DFT results

Calculations on NbRhZn in #194 with DFT-r2SCAN yield an optical reflectivity R at 450 nm of 60 %, an optical reflectivity R at 550 nm of 63 %, an optical reflectivity R at 633 nm of 59 % and an optical reflectivity R at 650 nm of 58 %.
Calculations on Y3Ir2Pd in #65 with DFT-r2SCAN yield an optical reflectivity R at 450 nm of 37 %, an optical reflectivity R at 550 nm of 48 %, an optical reflectivity R at 633 nm of 60 % and an optical reflectivity R at 650 nm of 62 %.
Calculations on InSn4Bi in C2/m with DFT-r2SCAN yield an optical reflectivity R at 450 nm of 81 %, an optical reflectivity R at 550 nm of 83 %, an optical reflectivity R at 633 nm of 83 % and an optical reflectivity R at 650 nm of 83 %.
Calculations on W2RuIr in #51 with DFT-r2SCAN yield an optical reflectivity R at 450 nm of 61 %, an optical reflectivity R at 550 nm of 57 %, an optical reflectivity R at 633 nm of 58 % and an optical reflectivity R at 650 nm of 59 %.
With DFT-r2SCAN, we obtain for IrGa in #12 an optical reflectivity R at 450 nm of 51 %, an optical reflectivity R at 550 nm of 50 %, an optical reflectivity R at 633 nm of 48 % and an optical reflectivity R at 650 nm of 47 %.
Calculations on Ca2PtCu3Sn4 in #115 with DFT-r2SCAN yield an optical reflectivity R at 450 nm of 45 %, an optical reflectivity R at 550 nm of 50 %, an optical reflectivity R at 633 nm of 65 % and an optical reflectivity R at 650 nm of 67 %.
Calculations on Sc6MgSn in P4/mmm with DFT-r2SCAN yield an optical reflectivity R at 450 nm of 41 %, an optical reflectivity R at 550 nm of 47 %, an optical reflectivity R at 633 nm of 53 % and an optical reflectivity R at 650 nm of 54 %.
Calculations on Sr2Ir2GaSi in #99 with DFT-r2SCAN yield an optical reflectivity R at 450 nm of 35 %, an optical reflectivity R at 550 nm of 42 %, an optical reflectivity R at 633 nm of 51 % and an optical reflectivity R at 650 nm of 53 %.